Calculated properties

HSE06 predicts that a Sc_{Ga}^{0} center in tetragonal Ga4ScTi2 in I4/mmm, #139 (supercell size: 28 atoms) has a D(E) averaged from about 0.4 eV below to about 0.4 eV above EF of 0.548 states/eV per atom.
PBEsol predicts that a Ru_{Rh} center in half-Heusler RhScTe (1 out of 8) has an energy of substitution of 1.29 eV.
r²SCAN+SOC predicts that a Cs_{Ba} center (site 1 of 2) in trigonal Ba3NaO9Ru2 in P-3m1, #164 (1 out of 6) has a D(E) averaged from about 0.4 eV below to about 0.4 eV above EF of 0.598 states/eV per atom.
PET-OMat-S (machine-learned potential) gives the orthorhombic GeMn2Rh3 (010) surface in Cmmm, #65 (t_film = 12.8 Å) an E_surf of 1.37 J/m².